{"formula": "K2TcN3", "sg": "Cmcm", "xc": "r2SCAN meta-GGA", "energy above hull [meV/atom]": 12, "cohesive energy [eV/atom]": 4.04, "density [g/cm³]": 3.02}